First-principles data

Cl-terminated Si$_{0.5}$Ge$_{0.5}$(100)-(2×1) (one Cl per dimer atom), one impact of a neutral 25 eV Ne atom, polar angle 0°, aim 0.1 Å from highest Si, trajectory clearing Cl at 1.9 Å above the top by 0.64 Å and Si at the top by 0.10 Å, T$_{slab}$ = 0 K, depth origin at the host's highest atom, positive downward by r²SCAN molecular dynamics (remark: one trajectory, not a mean) -> kinetic energy of the slab (at 0.8 fs) 0.00 eV, kinetic energy of the slab (at 5 fs) 0.00 eV, kinetic energy of the slab (at 9.3 fs) 0.02 eV, kinetic energy of the slab (at 14 fs) 1.21 eV, kinetic energy of the slab (at 16.5 fs) 4.33 eV, kinetic energy of the slab (at 22.2 fs) 12.59 eV
reaction Al(CH3CH(CH2)CH3)(acac)* → Al(CH3CH(CH2)CH3)* + acac* on Al/Cu-terminated η2-CuAl(001) (axes b < c < a), acac: acetylacetonate by r²SCAN+rVV10//rev-vdW-DF2 (remark: the same calculation in rev-vdW-DF2 missed its lab check) -> activation barrier from the adsorbed reactant 1.92 eV
CW$_{2}$ (space group #162), Y on the W site by r²SCAN -> Bader charge of Y 1.55 e, magnetic moment of Y 0 μB, relaxation volume 8.5 Å³, shortest Y-C distance 2.25 Å
reaction Ni(tmeda)Cl2* + Al(N(CH3)2)2* → Ni(tmeda)Cl* + Al(N(CH3)2)2Cl* on Al-terminated Ni2Al3(10-11), tmeda: tetramethylethylenediamine by harmonic transition-state theory on optB88-vdW//rev-vdW-DF2 (remark: the same calculation in rev-vdW-DF2 missed its lab check on barriers) -> log10 of the forward rate constant in s⁻¹ (200 °C, per site at unit coverages) 9.6, log10 of the forward rate constant in s⁻¹ (300 °C, per site at unit coverages) 10.4, log10 of the forward rate constant in s⁻¹ (400 °C, per site at unit coverages) 11.0, log10 of the backward rate constant in s⁻¹ (300 °C, per site at unit coverages) 1.8